At the r2SCAN molecular dynamics level, the recoil ejection of SiF from the surface of pristine Si(100) in the p(2×2) buckled-dimer reconstruction after an uptake of 3.4 F atoms nm⁻² (1.18 nm² cell, 0 K, one simulation of a 8.549 eV kick along the outward normal to the whole SiF unit, which is anchored by 3 Si-Si bonds and whose Si sits 1.52 Å below the top atom) shows a force on SiF at 108.12 fs (positive back toward the surface) of 0.65 eV/Å, a force on SiF at 137.54 fs (positive back toward the surface) of 0.40 eV/Å and a force on SiF at 176.77 fs (positive back toward the surface) of 0.20 eV/Å.